First-principles data

- Ge<sub>4</sub>NiPd<sub>3</sub> (space group Pm, no. 6): PET-OMat-S (machine-learned potential) lowest zone-center optical phonon frequency (negative if imaginary) 82.24 cm^-1
- Mg3Zn2Cd3Te8 (space group Pm): DFT (r2SCAN) direction-averaged hole mass m<sub>h</sub> (harmonic mean) 0.350 m_e